DFT results

With LDA, we obtain for CuSnSb (space group F$\bar{4}$3m) a compression modulus of 80 GPa.